Task: estimate the DFT (PBE) result for NbC (P63/mmc).
Answer: density of states within about 0.2 eV of the Fermi level 0.477 states/eV per atom and mean Fermi velocity 4.437 10⁵ m/s

Task: estimate the DFT (PBEsol) result for GeSiCSn (Pmm2, No. 25) (at p = 5 GPa).
Answer: density of states within about 0.2 eV of the Fermi level 0.258 states/eV per atom and mean Fermi velocity 8.586 10⁵ m/s

Task: estimate the PBEsol+SOC result for Ta2W (Fmmm, No. 69) (-0.75% axial strain in the [100] direction).
Answer: density of states within about 0.2 eV of the Fermi level 0.923 states/eV per atom and mean Fermi velocity 5.508 10⁵ m/s

Task: estimate the DFT (PBEsol) result for Mg2ScTa (Pmm2, No. 25) (biaxial ε∥ = +2.4%, (001) plane).
Answer: density of states within about 0.2 eV of the Fermi level 0.907 states/eV per atom, energy relative to the unstrained cell 7.297 meV/atom and mean in-plane stress, positive in tension 2.759 GPa